First-principles data

Crystal, Symmetry, Functional, Result
HfPtZn2, Cmcm, r2SCAN, electron occupation of the 5d subshell per hafnium atom 3.3; Hf 5d-band center vs. EF (occupied states) -2.73 eV; electron occupation of the 5d subshell per platinum atom 9.0; Pt 5d-band center vs. EF (occupied states) -4.07 eV; electron occupation of the 3d subshell per zinc atom 10; Zn 3d-band center vs. EF (occupied states) -7.56 eV
C17H16N2O4S, P-1, r2SCAN+rVV10, electron occupation of the 2p subshell per nitrogen atom 3.4; normalized first moment of the occupied N 2p projected density of states about the VBM -5.41 eV; electron occupation of the 3p subshell per sulfur atom 3.7; normalized first moment of the occupied S 3p projected density of states about the VBM -4.07 eV
Tl2U3MoO12, C2/m, r2SCAN+U, electron occupation of the 5f subshell per uranium atom 2.4; normalized first moment of the occupied U 5f projected density of states about the VBM -3.06 eV; electron occupation of the 4d subshell per molybdenum atom 3.6; normalized first moment of the occupied Mo 4d projected density of states about the VBM -3.72 eV; electron occupation of the 2p subshell per oxygen atom 4.6; normalized first moment of the occupied O 2p projected density of states about the VBM -3.32 eV
Ag2InGaSe4, I-4, r2SCAN+rVV10, electron occupation of the 4d subshell per silver atom 9.8; normalized first moment of the occupied Ag 4d projected density of states about the VBM -3.25 eV; electron occupation of the 5s subshell per indium atom 1.0; normalized first moment of the occupied In 5s projected density of states about the VBM -6.33 eV; electron occupation of the 5p subshell per indium atom 1.6; electron occupation of the 4s subshell per gallium atom 1.0
LaTa4Ge2, Cmmm, r2SCAN, electron occupation of the 5d subshell per lanthanum atom 2.3; La 5d-band center vs. EF (occupied states) -2.42 eV; electron occupation of the 4f subshell per lanthanum atom 0.2; La 4f-band center vs. EF (occupied states) -1.70 eV; electron occupation of the 5d subshell per tantalum atom 4.0; Ta 5d-band center vs. EF (occupied states) -1.92 eV
Zr5In3, Fmmm, r2SCAN, electron occupation of the 4d subshell per zirconium atom 3.1; Zr 4d-band center vs. EF (occupied states) -1.32 eV; electron occupation of the 5s subshell per indium atom 1.1; In 5s-band center vs. EF (occupied states) -5.95 eV; electron occupation of the 5p subshell per indium atom 2.3; In 5p-band center vs. EF (occupied states) -2.29 eV
SrPt3Au2, P6/mmm, r2SCAN, electron occupation of the 5d subshell per platinum atom 9.1; Pt 5d-band center vs. EF (occupied states) -2.75 eV; electron occupation of the 5d subshell per gold atom 9.7; Au 5d-band center vs. EF (occupied states) -4.45 eV
YAuGa, P-6m2, r2SCAN, electron occupation of the 4p subshell per gallium atom 2.6; Ga 4p-band center vs. EF (occupied states) -2.57 eV
Sr2Pt3InGa4, P-4m2, r2SCAN, electron occupation of the 5d subshell per platinum atom 9.1; Pt 5d-band center vs. EF (occupied states) -3.38 eV; electron occupation of the 5s subshell per indium atom 1.0; In 5s-band center vs. EF (occupied states) -6.30 eV; electron occupation of the 5p subshell per indium atom 2.3; In 5p-band center vs. EF (occupied states) -3.61 eV
Fe3Rh2Pd, P4/mmm, r2SCAN, electron occupation of the 3d subshell per iron atom 6.4; Fe 3d-band center vs. EF (occupied states) -3.82 eV; electron occupation of the 4d subshell per rhodium atom 8.4; Rh 4d-band center vs. EF (occupied states) -3.09 eV; electron occupation of the 4d subshell per palladium atom 9.4; Pd 4d-band center vs. EF (occupied states) -3.61 eV
Cu2AsTe4, P-42m, r2SCAN+rVV10, electron occupation of the 3d subshell per copper atom 9.7; Cu 3d-band center vs. EF (occupied states) -2.82 eV; electron occupation of the 4s subshell per arsenic atom 1.7; As 4s-band center vs. EF (occupied states) -11.90 eV; electron occupation of the 4p subshell per arsenic atom 3.1; As 4p-band center vs. EF (occupied states) -4.68 eV
CsGdP4O12, P21/c, r2SCAN, electron occupation of the 3p subshell per phosphorus atom 1.1; normalized first moment of the occupied P 3p projected density of states about the VBM -5.42 eV; electron occupation of the 2p subshell per oxygen atom 5.0; normalized first moment of the occupied O 2p projected density of states about the VBM -2.65 eV
Tl3Cr2USe6, C2/m, r2SCAN+rVV10, electron occupation of the 5f subshell per uranium atom 3.0; U 5f-band center vs. EF (occupied states) -0.83 eV; electron occupation of the 4p subshell per selenium atom 4.5; Se 4p-band center vs. EF (occupied states) -3.33 eV
ordered Rb0.25Na0.5Li0.25F, Cmcm, r2SCAN, electron occupation of the 4p subshell per rubidium atom 5.9; normalized first moment of the occupied Rb 4p projected density of states about the VBM -7.24 eV; electron occupation of the 2p subshell per fluorine atom 5.8; normalized first moment of the occupied F 2p projected density of states about the VBM -0.74 eV
EuSc(BO3)2, R-3, r2SCAN, electron occupation of the 2p subshell per boron atom 1.0; normalized first moment of the occupied B 2p projected density of states about the VBM -4.62 eV; electron occupation of the 2p subshell per oxygen atom 4.9; normalized first moment of the occupied O 2p projected density of states about the VBM -2.92 eV
LaNi2Sb2, C2/m, r2SCAN, electron occupation of the 5s subshell per antimony atom 1.6; Sb 5s-band center vs. EF (occupied states) -10.26 eV; electron occupation of the 5p subshell per antimony atom 3.5; Sb 5p-band center vs. EF (occupied states) -3.89 eV
Ag4SbSe5, I4/m, r2SCAN, electron occupation of the 4d subshell per silver atom 9.7; Ag 4d-band center vs. EF (occupied states) -3.95 eV; electron occupation of the 5s subshell per antimony atom 1.8; Sb 5s-band center vs. EF (occupied states) -9.22 eV; electron occupation of the 5p subshell per antimony atom 2.5; electron occupation of the 4p subshell per selenium atom 4.6
Sc4Co3Pd, P4/mmm, r2SCAN, electron occupation of the 3d subshell per scandium atom 1.9; Sc 3d-band center vs. EF (occupied states) -1.85 eV; electron occupation of the 3d subshell per cobalt atom 7.9; Co 3d-band center vs. EF (occupied states) -1.80 eV; electron occupation of the 4d subshell per palladium atom 9.2; Pd 4d-band center vs. EF (occupied states) -3.85 eV
Eu2NiMnO6, P21/c, r2SCAN+U, electron occupation of the 3d subshell per manganese atom 4.8; normalized first moment of the occupied Mn 3d projected density of states about the VBM -4.15 eV; electron occupation of the 2p subshell per oxygen atom 4.9; normalized first moment of the occupied O 2p projected density of states about the VBM -2.85 eV
Cs8At3Br4, C2/m, r2SCAN+rVV10, electron occupation of the 5p subshell per cesium atom 6.0; Cs 5p-band center vs. EF (occupied states) -10.74 eV; electron occupation of the 6p subshell per astatine atom 5.7; At 6p-band center vs. EF (occupied states) -4.02 eV; electron occupation of the 4p subshell per bromine atom 5.8; Br 4p-band center vs. EF (occupied states) -4.54 eV
Au7Sn2Ge2, C2/m, r2SCAN, electron occupation of the 4s subshell per germanium atom 1.7; Ge 4s-band center vs. EF (occupied states) -8.43 eV; electron occupation of the 4p subshell per germanium atom 2.8; Ge 4p-band center vs. EF (occupied states) -3.98 eV
U3NbSb5, P63/mcm, r2SCAN+rVV10, electron occupation of the 6d subshell per uranium atom 2.6; electron occupation of the 5f subshell per uranium atom 3.1; U 5f-band center vs. EF (occupied states) -0.83 eV; electron occupation of the 4d subshell per niobium atom 4.3; Nb 4d-band center vs. EF (occupied states) -2.53 eV; electron occupation of the 5s subshell per antimony atom 1.4
Pd4Ag3Bi2, P-3m1, r2SCAN, electron occupation of the 6p subshell per bismuth atom 3.3; Bi 6p-band center vs. EF (occupied states) -3.97 eV
TaFe6P4, P-6m2, r2SCAN, electron occupation of the 5d subshell per tantalum atom 4.1; Ta 5d-band center vs. EF (occupied states) -3.57 eV; electron occupation of the 3d subshell per iron atom 6.9; Fe 3d-band center vs. EF (occupied states) -2.64 eV; electron occupation of the 3p subshell per phosphorus atom 3.7; P 3p-band center vs. EF (occupied states) -5.74 eV
Nb3N, Pnma, r2SCAN, electron occupation of the 4d subshell per niobium atom 4.0; Nb 4d-band center vs. EF (occupied states) -2.21 eV; electron occupation of the 2p subshell per nitrogen atom 4.0; N 2p-band center vs. EF (occupied states) -5.91 eV
Ba3ScSb2O9, P-3m1, r2SCAN, electron occupation of the 5p subshell per barium atom 5.9; Ba 5p-band center vs. EF (occupied states) -13.44 eV; electron occupation of the 3d subshell per scandium atom 1.2; Sc 3d-band center vs. EF (occupied states) -5.38 eV; electron occupation of the 5s subshell per antimony atom 0.9; Sb 5s-band center vs. EF (occupied states) -9.25 eV
NaPbTi2O6, C2/c, r2SCAN, electron occupation of the 6s subshell per lead atom 1.4; Pb 6s-band center vs. EF (occupied states) -6.70 eV; electron occupation of the 6p subshell per lead atom 0.9; Pb 6p-band center vs. EF (occupied states) -4.79 eV; electron occupation of the 3d subshell per titanium atom 2.0; Ti 3d-band center vs. EF (occupied states) -4.28 eV
SrLaAgSe3, Cmcm, r2SCAN+rVV10, electron occupation of the 4d subshell per silver atom 9.8; normalized first moment of the occupied Ag 4d projected density of states about the VBM -3.82 eV; electron occupation of the 5d subshell per lanthanum atom 1.9; electron occupation of the 4f subshell per lanthanum atom 0.2; normalized first moment of the occupied La 4f projected density of states about the VBM -1.12 eV; electron occupation of the 4p subshell per selenium atom 4.9
Cs3Mn2Br2Cl5, I4/mmm, r2SCAN+U+rVV10, electron occupation of the 5p subshell per cesium atom 6.0; normalized first moment of the occupied Cs 5p projected density of states about the VBM -6.33 eV; electron occupation of the 3d subshell per manganese atom 5.2; normalized first moment of the occupied Mn 3d projected density of states about the VBM -2.65 eV; electron occupation of the 4p subshell per bromine atom 5.7; normalized first moment of the occupied Br 4p projected density of states about the VBM -0.95 eV
NbPdPt, Imm2, r2SCAN, electron occupation of the 4d subshell per niobium atom 4.1; Nb 4d-band center vs. EF (occupied states) -2.75 eV; electron occupation of the 4d subshell per palladium atom 9.2; Pd 4d-band center vs. EF (occupied states) -3.41 eV; electron occupation of the 5d subshell per platinum atom 8.9; Pt 5d-band center vs. EF (occupied states) -3.76 eV
CaAu2Zn, R-3m, r2SCAN, electron occupation of the 5d subshell per gold atom 9.8; Au 5d-band center vs. EF (occupied states) -4.83 eV; electron occupation of the 3d subshell per zinc atom 10; Zn 3d-band center vs. EF (occupied states) -7.67 eV
Nb13In3, Amm2, r2SCAN, electron occupation of the 4d subshell per niobium atom 4.2; Nb 4d-band center vs. EF (occupied states) -1.81 eV; electron occupation of the 5s subshell per indium atom 1.0; In 5s-band center vs. EF (occupied states) -6.47 eV; electron occupation of the 5p subshell per indium atom 2.3; In 5p-band center vs. EF (occupied states) -2.89 eV